According to rev-vdW-DF2, the reaction cyclo[CCHCH(O)CHCH]* → cyclo[CCCH(O)CHCH]* + H* on Ru(10-11) has a carbon-hydrogen distance in the activated complex (bond being broken) of 1.57 Å, a magnitude of the TS imaginary frequency with the slab atoms held fixed of 921 cm⁻¹, a net Bader charge of the adsorbate at the transition state of -1.12 e and a change in forward activation energy on including zero-point energy of -0.13 eV.